hydroxylated monoclinic HfO2(-111), with 2.3 terminal OH, 2.3 bridging OH and 2.3 H2O per nm², Hf atom (bonded to 4 Cl, and to 2 O of the surface) of intact adsorbed HfCl4, coverage 0.76 per nm²; r²SCAN ΔSCF on r²SCAN+rVV10 geometries (remark: its lab check passed, but had no case like this; a bond of the surface opens; less sure for a transition metal in a compound); Hf 4f7/2 chemical shift referenced to the substrate's own Hf 4f7/2 line 1.11 eV; initial-state component of the Hf 4f7/2 binding energy shift with respect to the substrate line 1.00 eV; core-hole screening contribution to the Hf 4f7/2 BE shift relative to the substrate signal 0.11 eV